{"compound": "B1 yttrium bismuthide", "method": "r²SCAN", "volume [Å³ per atom]": 31.6}
{"compound": "Hf2PdH2", "space_group": "I4/mmm", "method": "r²SCAN", "volume [Å³ per atom]": 12.5}
{"compound": "MgHg2S3", "space_group": "Imm2", "method": "LDA", "volume [Å³ per atom]": 23.9}
{"compound": "Hf6Zr2N", "space_group": "Fm-3m", "method": "GGA-PBEsol", "volume [Å³ per atom]": 19.6}